Simulation summary

G0W0@r²SCAN run on ScAl3N4 (Pm) finished: computed band gap by G0W0 = 5.36 eV
r²SCAN+U run on CaMo2O4 (Fd-3m, No. 227) finished: energy of formation = -2.4 eV/atom
r2SCAN run on Mg2SiO4 (Cmc21, No. 36) finished: density = 3.85 g/cm³, energy above competing phases = 208 meV/atom, cohesive energy = 5.65 eV/atom; vs experimental value: Mg2SiO4 (olivine, Pnma): density = 3.22 g/cm³
r2SCAN run on Ho2Ta3Ge4 (P21/c) finished: bulk modulus = 148 GPa
r2SCAN run on Zr3Cu4Ge2 (P-62m, No. 189) finished: volume = 16 Å³/atom
r²SCAN+rVV10 run on Sc4AsTe3 (Cmmm, No. 65) finished: volume = 24 Å³/atom
r2SCAN run on phi-Mn3Al10, neutral vacant Mn site (Va_Mn) finished: change of the net moment by a vacancy = 2.76 μB
r2SCAN run on Cu2GeSe2S (Imm2, No. 44) finished: bulk modulus = 71 GPa